| crystal | system | method | remark | result |
|---|---|---|---|---|
| amorphous 2:1:2 indium-gallium-zinc oxide | Ga atom (bonded to 4 O; 2.91 Å from the defect) at interstitial H (charge +1; as a hydroxyl; nearest metals Ga at 2.4 Å, Zn at 2.4 Å, Ga at 2.9 Å, Zn at 3.0 Å and In at 3.3 Å) | HSE06 on r2SCAN geometries | such values missed their lab check; a learned potential made the glass | C_Q(⁷¹Ga) 14.8 MHz |
| amorphous In-Ga-Zn oxide (In:Ga:Zn = 1:4:1) | Ga atom (bonded to 4 O and 1 H; to 5 O without the defect; 1.78 Å from the defect) at an O vacancy holding two H (charge +2; as one H on metal and a hydroxyl; the missing O was bonded to 1 In, 1 Ga and 1 Zn; nearest metals Ga at 2.1 Å, Zn at 2.2 Å, In at 2.7 Å, Ga at 2.8 Å and Zn at 3.1 Å) | DFT-r2SCAN | such values missed their lab check; a learned potential made the glass | C_Q(⁷¹Ga) 9.7 MHz; asymmetry parameter η of the electric field gradient tensor 0.48 |
| amorphous 3:2:1 indium-gallium-zinc oxide | Ga atom (bonded to 4 O at 1.83 to 1.89 Å) (the higher in coupling of 2 such), quenched, defect-free, sample ID 7 | HSE06 on r2SCAN geometries | such values missed their lab check; a learned potential made the glass | C_Q(⁷¹Ga) 16.7 MHz |
| a-InGaO (In:Ga = 1:5) | Ga atom (bonded to 4 O; 3.29 Å from the defect) at an O vacancy holding one H (charge -1; as H on metal; the missing O was bonded to 1 In and 2 Ga; nearest metals Ga at 1.4 Å, Ga at 1.6 Å, In at 2.4 Å, Ga at 2.8 Å and Ga at 3.4 Å) | DFT-r2SCAN | such values missed their lab check; a learned potential made the glass; metals trap two of the electrons, and in HSE06 such forms are almost never as stable as charge +1 | C_Q(⁷¹Ga) -24.3 MHz; asymmetry parameter η of the electric field gradient tensor 0.60 |
| amorphous 2:3:1 indium-gallium-zinc oxide | Ga atom (bonded to 4 O; 3.53 Å from the defect) at an O vacancy (charge 0; the missing O was bonded to 3 In and 1 Ga; nearest metals In at 1.7 Å, In at 2.3 Å, Ga at 2.5 Å, Ga at 2.8 Å and In at 2.8 Å) | DFT-r2SCAN | such values missed their lab check; a learned potential made the glass | C_Q(⁷¹Ga) 16.2 MHz; asymmetry parameter η of the electric field gradient tensor 0.40 |
| a-GaZnO (Ga:Zn = 5:1) | Ga atom (bonded to 4 O at 1.81 to 1.87 Å) (the 2nd highest in coupling of 3 such), quenched, defect-free, sample ID 5 | HSE06 on r2SCAN geometries | such values missed their lab check; a learned potential made the glass; the sign means little, as η is near 1 | C_Q(⁷¹Ga) -7.3 MHz |
| amorphous InGaZnO₄ cooled from the melt at 3 K/ps | Ga atom (bonded to 5 O; 3.23 Å from the defect) at interstitial H (charge -1; as a hydroxyl; nearest metals Ga at 2.4 Å, Ga at 2.4 Å, Zn at 2.6 Å, Ga at 3.2 Å and Ga at 3.3 Å) | DFT-r2SCAN | such values missed their lab check; a learned potential made the glass; it may ionize in a larger cell; metals trap two of the electrons, and in HSE06 such forms are almost never as stable as charge +1; the sign means little, as η is near 1 | C_Q(⁷¹Ga) -15.2 MHz; asymmetry parameter η of the electric field gradient tensor 0.95 |
| a-Ga₂O₃ | Ga atom (bonded to 5 O; 3.80 Å from the defect) at an O vacancy holding two H (charge 0; as two H on metals; the missing O was bonded to 3 Ga; nearest metals Ga at 1.8 Å, Ga at 1.9 Å, Ga at 2.0 Å, Ga at 2.8 Å and Ga at 3.2 Å) | LAK on r2SCAN geometries | such values missed their lab check; a learned potential made the glass | C_Q(⁷¹Ga) 10.8 MHz |
| a-GaZnO (Ga:Zn = 2:1) | Ga atom (bonded to 4 O; 3.17 Å from the defect) at interstitial H (charge -1; as a hydroxyl; nearest metals Ga at 2.4 Å, Zn at 2.7 Å, Ga at 2.7 Å, Ga at 3.0 Å and Zn at 3.1 Å) | DFT-r2SCAN | such values missed their lab check; a learned potential made the glass; metals trap two of the electrons | C_Q(⁷¹Ga) -22.2 MHz; asymmetry parameter η of the electric field gradient tensor 0.70 |
| amorphous 1:2:1 indium-gallium-zinc oxide | Ga atom (bonded to 4 O; 3.33 Å from the defect) at an O vacancy holding one H (charge -1; as H on metal; the missing O was bonded to 1 In and 2 Zn; nearest metals Zn at 1.7 Å, Zn at 1.9 Å, In at 2.3 Å, Ga at 3.3 Å and Ga at 3.7 Å) | LAK on r2SCAN geometries | such values missed their lab check; a learned potential made the glass; metals trap two of the electrons, and in HSE06 such forms are almost never as stable as charge +1 | C_Q(⁷¹Ga) 16.5 MHz |
| a-InGaO (In:Ga = 1:1) | Ga atom (bonded to 4 O at 1.82 to 1.84 Å), quenched, defect-free, sample ID 6 | DFT-r2SCAN | such values missed their lab check; a learned potential made the glass | C_Q(⁷¹Ga) 11.2 MHz; asymmetry parameter η of the electric field gradient tensor 0.59 |
| a-InGaO (In:Ga = 1:2) | Ga atom (bonded to 4 O at 1.82 to 1.86 Å), quenched, defect-free, sample ID 6 | DFT-r2SCAN | such values missed their lab check; a learned potential made the glass | C_Q(⁷¹Ga) -9.6 MHz; asymmetry parameter η of the electric field gradient tensor 0.26 |
| amorphous Ga-Zn oxide (Ga:Zn = 1:5) | Ga atom (with a share of the trapped electrons; neighbours O at 1.92, 2.01 and 2.02 Å; nearest metal Zn at 2.70 Å; 1.53 Å from the defect) at an O vacancy holding one H (charge -1; as H on metal; the missing O was bonded to 1 Ga and 2 Zn; nearest metals Ga at 1.5 Å, Zn at 1.5 Å, Zn at 1.9 Å, Zn at 3.1 Å and Zn at 3.2 Å) | HSE06 on r2SCAN geometries | such values missed their lab check; a learned potential made the glass; it may ionize in a larger cell; metals trap two of the electrons, and in HSE06 such forms are almost never as stable as charge +1 | C_Q(⁷¹Ga) -28.7 MHz; asymmetry parameter η of the electric field gradient tensor 0.23 |
| a-GaZnO (Ga:Zn = 1:1) | Ga atom (bonded to 4 O; 3.31 Å from the defect) at interstitial H (charge -1; as H on metal; nearest metals Zn at 1.7 Å, Zn at 1.7 Å, Zn at 2.8 Å, Zn at 3.1 Å and Ga at 3.2 Å) | LAK on r2SCAN geometries | such values missed their lab check; a learned potential made the glass; usually not the lowest form at this charge | C_Q(⁷¹Ga) -4.4 MHz |
| amorphous 1:3:6 indium-gallium-zinc oxide | Ga atom (bonded to 5 O; 3.52 Å from the defect) at an O vacancy with one H 3.6 Å away (charge -1; as H on metal; the missing O was bonded to 4 Zn; the metals nearest to the vacant site are Zn at 1.6 Å, In at 1.6 Å, Zn at 1.9 Å, Zn at 3.3 Å and Zn at 3.5 Å) | HSE06 on r2SCAN geometries | such values missed their lab check; a learned potential made the glass; metals trap two of the electrons, and in HSE06 such forms are almost never as stable as charge +1 | C_Q(⁷¹Ga) 10.0 MHz |
| amorphous Ga-Zn oxide (Ga:Zn = 1:2) | Ga atom (bonded to 4 O; 3.45 Å from the defect) at an O vacancy holding two H (charge +2; as one H on metal and a hydroxyl; the missing O was bonded to 1 Ga and 3 Zn; nearest metals Ga at 1.7 Å, Zn at 2.1 Å, Zn at 2.3 Å, Zn at 2.9 Å and Ga at 3.4 Å) | DFT-r2SCAN | such values missed their lab check; a learned potential made the glass | C_Q(⁷¹Ga) 16.1 MHz; asymmetry parameter η of the electric field gradient tensor 0.18 |